Simulation summary

| Formula | Space group | System | Method | Remark | Result |
|---|---|---|---|---|---|
| Al/V co-substituted rutile TiO2 (1 Al and 1 V per 8 f.u., each replacing one Ti) | - | energetically most favorable arrangement found, stress-free (P1), referred to the ideal rutile cell with a ≤ b | DFT (PBEsol) | not checked against measurements; the cell is polar, so this may be a frozen ferroelectric's response; undoped rutile TiO2 comes out much too soft; includes local shifts around the defects | ionic polarisation (point-charge model, formal valences) 12.2 μC/cm2 |
| gaseous In(OAc)2 | - | name: bis(acetato)indium | ωB97M-V//ωB97X-D3(BJ) | - | E(cation//cation) − E(cation//neutral) -1.31 eV; negative-ion energy change on relaxing from the neutral's geometry -0.78 eV |
| tungstenite (WS2) | P6_3/mmc, #194 | Cu_W | hybrid DFT (HSE06) | this method missed its lab check | highest stable charge state 0.00 e |
| the reaction CH3C(CH3)OH* → CH3C(CH3)O* + H* on Ru(0001) | - | - | harmonic transition-state theory on r²SCAN+rVV10//rev-vdW-DF2 | the same calculation in rev-vdW-DF2 missed its lab check on barriers | lg(k_fwd/s⁻¹) at 200 °C 6.5; lg(k_fwd/s⁻¹) at 300 °C 7.7; lg(k_fwd/s⁻¹) at 400 °C 8.6; log10 of the reverse reaction rate per site in s⁻¹ at unit coverages and 300 °C 1.4 |
| SiO2 in the amorphous state | - | reaction Si-O + H2S → Si-SH + H-O of one molecule with one Si-O bond, transition state for attack on a representative 1.61 Å Si–O bond, attacked Si coordinated by 4 O, leaving O by 2 Si at 158° to that bond | r²SCAN+rVV10 | a learned potential made the glass | Bader atomic charge Q of the attacked silicon centre 3.14 e; net atomic charge of the leaving O from Bader analysis -1.52 e; Bader effective charge of the S atom originating from the molecule -0.56 e; atoms-in-molecules (AIM) net charge of the transferred hydrogen 0.60 e |
| V2GaC | P63/mmc | r2SCAN structure | LAK + Boltzmann transport with a constant mean free path | the same calculation in r2SCAN missed its lab check | low-field Hall coefficient R0 for H ∥ a at T = 295 K -1.48 ×10⁻¹⁰ m³/C; ordinary Hall resistivity per unit field ρH/B at 295 K for weak B along c (negative for electron-like conduction) 0.857 ×10⁻¹⁰ m³/C; low-field ordinary Hall constant at 295 K, averaged over field directions (positive if hole-like) -0.698 ×10⁻¹⁰ m³/C |
| amorphous 1:3:6 indium-gallium-zinc oxide | - | O atom (neighbours Ga at 1.88 Å (which has 3 O), Zn at 2.00 Å (4 O), Zn at 2.07 Å (5 O), Zn at 2.16 Å (4 O); 3.02 Å from the defect) at an O vacancy (charge +1; the missing O was bonded to 2 Ga and 1 Zn; nearest metals Ga at 1.7 Å, Ga at 1.8 Å, Zn at 2.6 Å, Zn at 3.2 Å and Ga at 3.3 Å) | LAK on r²SCAN geometries | a learned potential made the glass; this form is never the stable one in HSE06 | s-orbital spin population in the atom's PAW sphere 0.003 electrons; p-electron spin moment of the atom within its PAW sphere 0.061 electrons |
| Mn at the Σ9 (111)/(-1-15)[1-10] asymmetric tilt grain boundary in fcc Cu | - | one solute atom per 1.00 nm² | DFT (r2SCAN) | not checked against measurements | E(solute at its as-cleaved free-surface site) − E(solute on a substitutional site in bulk Cu) -0.12 eV |